Computed values

The etch step (*O)SiF3 + HF(g) + HF(g) → *OH + HF(g) + SiF4(g) (HF breaking the last Si-O back bond, with a second HF as the proton's relay; once the site has reacted with 2 HF) on OH-terminated a-SiO2, 4.1 OH/nm² (bonded neighbors of one Si in the initial state: F (1.56 Å), F (1.57 Å), F (1.57 Å), O (1.60 Å), lateral cell area 1.45 nm²) was studied in ωB97M-V//r2SCAN+rVV10 with a CCSD(T) cluster correction (remark: r2SCAN+rVV10 missed its lab check on barriers; a higher saddle may lie on the way; one patch of a glass that a learned potential made; one site of one small amorphous model; the surface is metastable, as it has a lower form), where its energy barrier from the adsorbed state equals 1.12 eV, its saddle-point energy relative to the separated reactants equals 0.25 eV and its transition-state energy relative to the adsorbed products equals 0.97 eV. the aqueous cleavage of the Si-O bond of SiF3-OGe(OH)3 (a cluster model of SiGe's oxide) by water (helped by H3PO4) (with 3 extra explicit water molecules and 1 M etchant, via an associative route other than the lowest route identified) was studied in r2SCAN-D4/SMD//B3LYP-D4 (remark: this method missed its lab check), where its ΔG‡ at 25 °C (maximum rise in G from the reactants or any prior minimum) equals 41.5 kJ mol⁻¹. Within r2SCAN+rVV10, the etch step Cl2(g) → Cl (held as an anion, near the surface but with no covalent bond to it) + Cl (on the site's own Si and its neighbour Si), with the surface's Si-Si (the named bond) parted (the first reaction of Cl2 near the Si-Si dimer bond of (*Ge)2(*SiCl)SiCl; Ge in place of two of the site's Si neighbours) on Si(100)-(2×1) surface with every surface dimer terminated by one Cl per atom (periodic surface cell, 1.18 nm² in area) (remark: this method missed its lab check on barriers; another bond may react more easily) is found to have an energy barrier from the adsorbed state of 0.63 eV, a saddle-point energy relative to the separated reactants of 0.46 eV, a transition-state energy relative to the final state, ETS − EFS of 0.69 eV and an effective barrier, defined as the largest rise from any state to a later state of 0.63 eV. A Cl atom (in Cl3Hf; bonded to Hf) of the adsorbed product of the step O-H* + HfCl4 → O-HfCl3* + HCl on hydroxylated wurtzite ZnO(0001), with 5.6 bridging OH per nm² (coverage 0.92 per nm²) was studied in r2SCAN ΔSCF on r2SCAN+rVV10 geometries (remark: its lab check passed, but had no case like this; the slab has an unscreened polarization field; the slab's own field lowers the top's lines by roughly 0.2 eV against the substrate's; the product may have lower forms), where its Cl 2p3/2 XPS binding energy referred to the vacuum level of the surface before adsorption and calibrated to a single measured peak equals 201.82 eV. The ligand transfer F* + BCl3 → Cl* + BFCl2, which hands Cl to a top Al atom (originally bonded to 5 F) on five-coordinate site of α-AlF3(01-12) (periodic surface cell, 1.92 nm² in area) was studied in r2SCAN+rVV10 (remark: the ligand ends on another atom), where its Cl-Al distance in the product between the atoms that were meant to bond equals 3.82 Å. Within r²SCAN, Ag diffusion by exchange with a vacancy in TaC (Fm-3m) (substitutional on the Ta site, paired with V_Ta) is found to have a net atomic charge of Ag from Bader analysis, lowest-energy state of 0.49 e, a local magnetic moment on Ag in the most stable configuration of 0.0 μB, a relaxation volume Ω_rel of the lowest-energy state of 1.5 Å³ and a shortest Ag-C distance in the lowest-energy state of 2.32 Å. N on O's site in amorphous Ga-Zn oxide (Ga:Zn = 2:1) (at an O site originally bonded to Ga at 1.84 Å, Ga at 1.86 Å, Ga at 1.87 Å, Fermi level at the conduction band minimum, against ½N2 and ½O2) was studied in DD-PBE0 (remark: a learned potential made the glass; not checked against measurements, and a related check on crystals missed; one site in one model), where its charged-state formation energy (q = +1) equals 6.79 eV and its charged-state formation energy (q = -1) equals 2.39 eV. Within LAK ΔSCF on r2SCAN geometries, an O atom (neighbours Ga at 1.88 Å (which has 5 O), Ga at 1.94 Å (5 O), Ga at 1.96 Å (5 O); 2.52 Å from the defect) at interstitial H (charge -1; as H on metal; nearest metals Ga at 1.6 Å, Ga at 2.1 Å, Ga at 2.8 Å, Ga at 2.8 Å and Ga at 3.5 Å) in am-Ga2O3 (remark: not checked against measurements; a learned potential made the glass; usually not the lowest form at this charge; without the cell's charged background, about 0.2 eV higher per unit of positive charge) is found to have an O 1s core-level binding energy shift relative to the O average in the defect-free film of -0.75 eV. Within r2SCAN+rVV10, the reaction N-H* + SiH3(NSi2H6) → N-SiH2(NSi2H6)* + H2 on amorphous Si3N4 with 4.3×10¹⁴ cm⁻² NH2 and 4.3×10¹⁴ cm⁻² NH (1.16 nm² of surface per supercell) (remark: this method missed its lab check on barriers; a lower path may exist; an unconfirmed saddle; its edge-sharing tetrahedra may be unusually reactive; one patch of a glass that a learned potential made; the slab has a lower form) is found to have a reaction barrier from the adsorbed state of 0.95 eV and a ΔE‡ relative to the separated reactants of 0.26 eV. Within r2SCAN on r2SCAN+rVV10 geometries, a surface O atom (bonded to 2 H; accepting 2 H bonds from O, donating an H bond to O; 0.5 Å above the adsorbate-free surface's top heavy atom) beside reacted MeCHO (bonded to the surface, from which H2O came loose) on am-Al2O3 with a surface OH concentration of 7.2 per nm² (0.90 nm⁻² coverage) (remark: one small patch, and a learned potential made the glass; the surface is metastable, as it has a lower form; other products may be lower) is found to have a ground-state q_Bader(O) of -1.33 e and a Bader atomic charge q(O) in the core-hole final state, hole charge counted of -0.80 e. the gas-phase reaction [Sc(OiPr)3]2 → 2 Sc(OiPr)3 was studied in ωB97M(2)//PBE0-D3(BJ) (remark: not checked against measurements), where its dissociation enthalpy ΔH at 298 K equals 290.9 kJ mol⁻¹. Within HSE, Cr incorporated on the Al sublattice (CrAl) in GaAl7N8 (Cm) (ordered alloy, Wyckoff position 4b, coordinated by 4 N at an average distance of 1.89 Å) (remark: less sure for a partly filled d or f shell; the host's gap may be too narrow; this method missed its lab check) is found to have an E(+/0) - E_VBM of 2.40 eV, an E_CBM - E(+/0) of 2.83 eV, an E(0/-) - E_VBM of 3.64 eV and an E_CBM - E(0/-) of 1.59 eV. polar orthorhombic (Pca21) ZrO2 with La on 6.25% of the cation sites, compensating vacancies on 1.56% of the O sites and uncompensated vacancies on 3.12% of the O sites (stress-free, one quasi-random Zr30La2O61 cell, single domain, axis 1 the long one and 3 along the polarization as counted from fluorite) was studied in r²SCAN (remark: not checked against measurements; the gap is narrow, which makes responses unsure), where its piezoelectric coefficient d33 equals -3.0 pm/V, its piezoelectric coefficient d31 equals -2.9 pm/V, its piezoelectric coefficient d32 equals -3.2 pm/V, its piezoelectric coefficient d15 equals -3.6 pm/V, its piezoelectric coefficient d24 equals 7.4 pm/V and its substrate-clamped piezoelectric response d33,f along c equals -4.97 pm/V. Within LDA, Mg-Sn co-doped wurtzite GaN with 25% Mg and 25% Sn on the cation sites (fully relaxed Ga24Mg12Sn12N48 supercell, one special quasi-random structure) (remark: not checked against measurements; the gap is narrow, which makes responses unsure) is found to have a static dielectric constant perpendicular to c at fixed strain of 10.92 and a c-axis static dielectric constant, strain-clamped of 12.32. Within r²SCAN, an O atom (bonded to 1 In and 2 Ga; 3.30 Å from the defect) at an O vacancy holding one H (charge +1; as H on metal; the missing O was bonded to 2 In and 1 Ga; nearest metals Ga at 1.8 Å, In at 2.3 Å, In at 2.7 Å, Zn at 3.2 Å and In at 3.5 Å) in low-density amorphous InGaZnO4 (4.75 g/cm³) (remark: such values missed their lab check; a learned potential made the glass) is found to have a ¹⁷O QCC (C_Q) of 5.10 MHz and a η (EFG) of 0.49. Within RPBE ΔSCF on r2SCAN+rVV10 geometries, a Br atom (bonded to 3 Cu of the surface; one of 2 alike) of reacted Br2 (split into 2 × Br (on Cu)) on bare Cu(111) (coverage 1.14 per nm²) (remark: other products may be lower) is found to have a Br 3d5/2 binding energy (referenced to the Fermi level, calibrated to one measured line) of 68.82 eV.